Calculated properties

compound & symmetry & case & theory & result \\
\hline
CrInF$_{4}$ & C2/c & evaluated at temperature T = 300 K & r2SCAN+U & 50% thermal conductivity accumulation frequency 245 cm-1; 90% thermal conductivity accumulation frequency 410 cm-1 \\
Ni2GeSi & P21/m & - & DFT (r2SCAN) & average phonon frequency of the Ni atoms 201 cm-1; average phonon frequency of the Ge atoms 182 cm-1; average phonon frequency of the Si atoms 306 cm-1 \\